First-principles data

Calculations on Ti₂Si₃C₅ [I-4m2] with PBEsol yield a shear modulus (Hill average) of 83.93 GPa, a Young's modulus (Hill average) of 220.6 GPa, an elastic constant C11 of 392.5 GPa, an elastic constant C12 of 51.93 GPa and an elastic constant C13 of 142.1 GPa. With PET-OMat-S (machine-learned potential), we obtain for Ag₇Ir [Fm-3m] a shear modulus (Hill average) of 34.78 GPa, a Young's modulus (Hill average) of 94.79 GPa, an elastic constant C11 of 138.7 GPa, an elastic constant C12 of 103.4 GPa, an elastic constant C44 of 54.57 GPa and a Poisson's ratio (Hill average) of 0.363. Calculations on PtTiNb₆ [Pm-3] with PBEsol yield a shear modulus (Hill average) of 78.26 GPa, a Young's modulus (Hill average) of 207.1 GPa, an elastic constant C11 of 327.4 GPa, an elastic constant C12 of 129.0 GPa, an elastic constant C44 of 66.74 GPa and a Poisson's ratio (Hill average) of 0.323. Calculations on Mg3CdZr4Zn4 [I4mm] with SevenNet-l3i5 (machine-learned potential) (remark: doubtful: it relaxed to a cell whose proportions differ from the given one's by over 8%) yield a shear modulus (Hill average) of 16.39 GPa, a Young's modulus (Hill average) of 45.29 GPa, a highest zone-centre vibration of the computed cell of 232.9 cm⁻¹, a Poisson's ratio (Hill average) of 0.381, a longitudinal speed of sound in a polycrystal of 3.900 km/s and a transverse speed of sound in a polycrystal of 1.710 km/s. Calculations on CaBaOSe [P6₃mc] with PBEsol yield a shear modulus (Hill average) of 18.10 GPa, a Young's modulus (Hill average) of 48.21 GPa, an elastic constant C11 of 69.15 GPa, an elastic constant C12 of 37.02 GPa and an elastic constant C13 of 38.73 GPa. With PBEsol, we obtain for K₄SSe [R-3m] a shear modulus (Hill average) of 9.35 GPa, a Young's modulus (Hill average) of 24.16 GPa, an elastic constant C11 of 31.25 GPa, an elastic constant C12 of 13.00 GPa and an elastic constant C13 of 13.69 GPa. With PET-OMAD-S (machine-learned potential), we obtain for AlWMo₂ [Fm-3m] a shear modulus (Hill average) of 47.92 GPa, a Young's modulus (Hill average) of 134.2 GPa, an elastic constant C11 of 245.2 GPa, an elastic constant C12 of 214.0 GPa, an elastic constant C44 of 97.02 GPa and a Poisson's ratio (Hill average) of 0.400. With vdW-DF, we obtain for ZnCa₃O₄ [I4/mmm] a shear modulus (Hill average) of 70.28 GPa, a Young's modulus (Hill average) of 172.9 GPa, an elastic constant C11 of 187.4 GPa, an elastic constant C12 of 53.38 GPa and an elastic constant C13 of 68.02 GPa. Calculations on L12 FeCu3 [Pm-3m] with SevenNet-0 (machine-learned potential) (remark: not the ground state) yield a shear modulus (Hill average) of 38.53 GPa, a Young's modulus (Hill average) of 105.6 GPa, an elastic constant C11 of 162.7 GPa, an elastic constant C12 of 121.1 GPa, an elastic constant C44 of 58.12 GPa and a Poisson's ratio (Hill average) of 0.370. Calculations on Pb5Sn2S5Se2 [R3m] with PBEsol yield a shear modulus (Hill average) of 32.49 GPa, a Young's modulus (Hill average) of 82.22 GPa, an elastic constant C11 of 99.46 GPa, an elastic constant C12 of 30.06 GPa, an elastic constant C13 of 45.42 GPa and an elastic constant C33 of 84.18 GPa. Calculations on Ti₆SiAs [Pm-3] with PET-MAD-S 1.6 (machine-learned potential) yield a shear modulus (Hill average) of 54.39 GPa, a Young's modulus (Hill average) of 140.7 GPa, an elastic constant C11 of 202.2 GPa, an elastic constant C12 of 69.30 GPa, an elastic constant C44 of 47.57 GPa and a Poisson's ratio (Hill average) of 0.293. Calculations on V₂B [I4/mcm] with PET-OMat-S (machine-learned potential) yield a shear modulus (Hill average) of 143.4 GPa, a Young's modulus (Hill average) of 354.5 GPa, an elastic constant C11 of 417.0 GPa, an elastic constant C12 of 92.37 GPa, an elastic constant C13 of 170.9 GPa and an elastic constant C33 of 314.5 GPa. With PET-OMat-S (machine-learned potential), we obtain for Ru5Ni [P4/mmm] a shear modulus (Hill average) of 148.1 GPa, a Young's modulus (Hill average) of 375.2 GPa, an elastic constant C11 of 503.8 GPa, an elastic constant C12 of 99.52 GPa, an elastic constant C13 of 209.3 GPa and an elastic constant C33 of 365.0 GPa. Calculations on NiRb₂Br₅ [I4mm] with SevenNet-l3i5 (machine-learned potential) yield a shear modulus (Hill average) of 3.70 GPa, a Young's modulus (Hill average) of 10.00 GPa, an elastic constant C11 of 16.63 GPa, an elastic constant C12 of 8.00 GPa, an elastic constant C13 of 9.46 GPa and an elastic constant C33 of 15.31 GPa. Calculations on Mg₅S₂Se₃ [Imm2] with PET-MAD-S 1.6 (machine-learned potential) yield a shear modulus (Hill average) of 18.75 GPa, a Young's modulus (Hill average) of 50.10 GPa, a Poisson's ratio (Hill average) of 0.336, a longitudinal speed of sound in a polycrystal of 5.188 km/s, a transverse speed of sound in a polycrystal of 2.576 km/s and an elastic Debye temperature of 295.0 K. With SevenNet-0 (machine-learned potential), we obtain for BiBa₆Sb₂Br₃ [C2/m] a shear modulus (Hill average) of 16.12 GPa, a Young's modulus (Hill average) of 42.65 GPa, a highest zone-centre vibration of the computed cell of 135.6 cm⁻¹, an energy of mixing from Ba2SbBr and Ba2BiBr in the R-3m structure of 0.154 meV/atom, a Poisson's ratio (Hill average) of 0.323 and a longitudinal speed of sound in a polycrystal of 3.515 km/s.